Calculated properties

Q: What does HSE06 hybrid DFT give for popovite (Cu5O2(AsO4)2)?
A: The calculated Eg^dir is 3.29 eV.